{"compound": "rhombohedral aluminum antimonate (AlSbO4)", "space_group": "R32", "method": "derived from diffusion Monte Carlo on cohesion (with LDA's fixed nodes) and from the RPA on formation and cohesion (on r²SCAN's orbitals)", "shortfall of the RPA's cohesive energy [eV per atom]": 0.32}
{"compound": "cubic TaRe", "space_group": "Pm-3m", "method": "DFT-r2SCAN", "computed band gap [eV]": 0.00}
{"compound": "Y2SbO5", "space_group": "P1", "method": "r²SCAN+rVV10", "computed least direct gap [eV]": 1.77}
{"compound": "trigonal Ge2ReO6", "space_group": "P-31m", "method": "DFT-r2SCAN", "bulk modulus [GPa]": 261}
{"compound": "BiGeSe4", "space_group": "C2/c", "method": "r²SCAN+rVV10", "density [g/cm³]": 5.43, "energy above competing phases [meV/atom]": 58, "cohesive energy [eV/atom]": 3.18}
{"compound": "tetragonal Ag2HgZnCl4(213) slab", "space_group": "I-42m", "method": "DFT-r2SCAN", "remark": "perhaps lowered by a distortion", "surface energy [J/m2]": 0.02}
{"compound": "orthorhombic CdHf2O5", "space_group": "Cmcm", "method": "DFT-HSE06", "computed band gap [eV]": 4.93}
{"compound": "tP4-B2CO", "method": "DFT-r2SCAN", "shear modulus [GPa]": 174, "Young's modulus [GPa]": 437}